Simulation summary

Formula	Symmetry	Functional	Result
Al4Mo6O15	R-3c	r2SCAN+U	V/N 10.5 Å³/atom
Cs2LiYF6	Fm-3m	r²SCAN	D_calc 4.64 g/cm³; E_hull (compound itself excluded from the hull) 31 meV/atom; E_coh per atom 4.82 eV/atom
PtIn2Se5	R-3m	r2SCAN+rVV10	D_calc 6.53 g/cm³; E_hull (compound itself excluded from the hull) 188 meV/atom; E_coh per atom 3.52 eV/atom; D(EF) 0.17 per eV per atom
Y6Ni2Ag	Immm	r²SCAN	modulus of rigidity (G) 20 GPa; tensile modulus 53 GPa